Formula, Symmetry, Case, Functional, Remark, Density of states within about 0.2 eV of the Fermi level [states/eV per atom]
BeGePAs(11-20) surface, R3m, 5.7 Å film, DFT-PBE, doubtful, 0.259